{"formula": "SnTiS₄", "sg": "P2/m", "case": "free-standing 2D crystal, N = 2 layers", "xc": "PBE+D3(BJ)", "remark": "doubtful", "WF [eV]": 6.4}
{"formula": "rock salt vanadium monocarbide", "case": "S-for-C substitution, on 1 of 16 sublattice sites", "xc": "WC", "density of states N(E) averaged over approximately EF ± 0.4 eV [states/eV per atom]": 0.494}
{"formula": "alpha-trisilicon tetranitride", "sg": "P31c", "case": "C-for-N substitution (site 4 of 4), on 1 of 16 sublattice sites", "xc": "DFT (r2SCAN)", "remark": "doubtful: it includes the strain energy of another functional's geometry", "substitutional energy [eV]": 3.9}
{"formula": "tantalum(IV) sulfide (TaS₂)", "sg": "R3̄m", "xc": "DFT (PBEsol)", "remark": "doubtful: it includes the strain energy of another functional's geometry", "E_f [eV/atom]": -1.1, "experiment": "TaS2 (phase not stated): formation enthalpy -84.6 kcal/mol (298 K)"}